Computed values

Calculations on a F_P center in zinc blende BP in F-43m, No. 216 (charge q = 0, with off-site relaxation of F, n_def = 1×10²⁰ cm⁻³, T = 300 K, relaxation-time approx.) with r2SCAN + T-matrix and Boltzmann transport (remark: this method missed its lab check) yield a cut-off frequency below which phonon modes account for 50% of the lattice heat conduction of 2.9 THz and a MFP below which phonons contribute 50% of the lattice thermal conductivity of 620 nm.